Q: What does MACE-MPA-0 (machine-learned potential) give for Fe2Ru3Co4Ni (space group Pm)?
A: The Debye temperature from elastic constants is 407.8 K.

Q: What does r2SCAN give for Nb₆WRh (space group I4/mmm, tetragonal)?
A: The electronic DOS in a window of about ±0.2 eV centered on the Fermi energy is 0.681 states/eV per atom.

Task: estimate the LDA result for antimony incorporated on the selenium sublattice in a sheet of HgTeSe₂ (1 out of 24).
Answer: calculated width of the largest electronic gap close to EF 1.216 eV and calculated E_LUMO − E_HOMO 0.000 eV

Q: What does r2SCAN give for Hg₃S₂Se (space group Cc, monoclinic)?
A: The lattice constant a is 7.359 Å, the length of lattice vector b is 12.77 Å and the cell length c is 7.356 Å.